DFT results

At the PET-MAD-S 1.6 (machine-learned potential) level, the aluminum gallium phosphide Al3GaP4 (space group P-43m) shows a volume of 20.5 Å³/atom.
At the r2SCAN level, KAgSb2S4 (space group C2) shows a volume of 27.6 Å³/atom.